Simulation summary

With HSE06, we obtain for hexagonal Hg2NBr (bromide of Millon's base) (P6_3/mmc, #194) a calculated direct gap Eg,dir of 2.360 eV and a hole effective mass (harmonic mean over directions) of 0.776 m₀.
Calculations on Cr2AuN (Pmmn) with PBEsol (remark: not the ground state; doubtful; without LO-TO splitting) yield a highest Γ-point phonon frequency of 625 cm⁻¹.
With PBEsol, we obtain for hexagonal Ti4SnSiN2 (P-6m2, #187) a density of states within about 0.2 eV of the Fermi energy of 0.567 states/eV per atom, an arithmetic mean of the Voigt and Reuss shear moduli of 93.11 GPa, a Young's modulus E in the Hill approximation of 236.7 GPa, a C11 of 261.2 GPa, a C12 of 110.5 GPa and a C13 of 127.5 GPa.
Calculations on orthorhombic CaRuCuSi2 (F222, #22) (F222-ordered) with HSE06 (remark: doubtful: it includes the strain energy of another functional's geometry) yield an E − E(I-4m2 ordering) of -47.15 meV/atom.
With PBEsol+DMFT, we obtain for tetragonal MnFe5Pd2 (I4/mmm, #139) a maximum PM-phase persistent d-shell moment of 3.390 Bohr magnetons and an instantaneous d-shell moment (maximum over sites) of 3.588 Bohr magnetons.
Calculations on BaGe3O4 (P-62c) with optB86b-vdW yield a calculated direct gap Eg,dir of 2.183 eV.
With PBEsol, we obtain for Sn3Si2 (R-3m) (at 1 GPa) a density of states within about 0.2 eV of the Fermi energy of 0.075 states/eV per atom.
With r2SCAN, we obtain for trigonal Pd2AuCoSn4 (P-3m1, #164) a ρ_calc of 9.875 g/cm^3, an average nearest-neighbor distance ⟨dNN⟩ of 2.661 Å, a unit-cell edge length a of 4.108 Å, a c of 10.86 Å and an average distance from the Co site to its 8 nearest neighbors of 2.623 Å.
With PBEsol+SOC, we obtain for rhombohedral Fe3RhSi4 (R3, #146) a total magnetic moment per atom of 0.2 μB/atom.
With PET-OMat-S (machine-learned potential), we obtain for Ta5Cr3 (P4/mmm) a formation energy from the elements of 0.0 eV per atom.
Calculations on tetragonal Lu2GeTe (I-42d, #122) with PBEsol (remark: doubtful) yield a CBM effective mass of 0.66 m₀.
With r2SCAN, we obtain for rhombohedral PtCuO2 (R-3m, #166) a V/N of 11 Å^3/atom.
With HSE06, we obtain for CO2 (P42/mnm) (started as P42/mnm) a calculated E_gap of 8.4 eV.
Calculations on tetragonal PbSnO3 (lead metastannate) (I4/mcm, #140) (ε_biax = +1.5% in the (001) plane, all other strains zero) with HSE06 yield an average nearest-neighbor distance ⟨dNN⟩ of 2.190 Å, a minimum distance from Pb to its nearest neighbors of 2.659 Å and a longest Pb–X distance (X = first-shell neighbor) of 2.896 Å.
With HSE06, we obtain for Pd2Sn3 (P63/mmc) (-1.5% biaxial strain in the (10-10) plane) a density of states within about 0.2 eV of the Fermi energy of 0.260 states/eV per atom, an E_strain of 4.267 meV/atom and an average of the two in-plane principal stresses (tension taken as positive) of -2.020 GPa.
Calculations on monoclinic HfTiSi4C6 (Cm, #8) with r2SCAN yield a hole effective mass (harmonic mean over directions) of 1.041 m₀ and a median energy of optical transitions of 4.960 eV.